DFT results

amorphous SiO2 with 4.1 Si-CH3 per nm², C atom (in a molecule with no bond to the surface; bonded to 3 C and Hf; one of 2 alike) of intact adsorbed Hf(MeCp)2Me(OMe), coverage 0.69 per nm² by r²SCAN ΔSCF on r²SCAN+rVV10 geometries (remark: not checked against measurements; one small patch, and a learned potential made the glass) => core-level C 1s binding-energy shift (relative to C bonded to 3 C and Hf in gaseous Hf(MeCp)2Me(OMe)) -0.90 eV, initial-state part of the C 1s shift (relative to C bonded to 3 C and Hf in gaseous Hf(MeCp)2Me(OMe)) -0.36 eV, final-state (screening) part of the C 1s shift (relative to C bonded to 3 C and Hf in gaseous Hf(MeCp)2Me(OMe)) -0.54 eV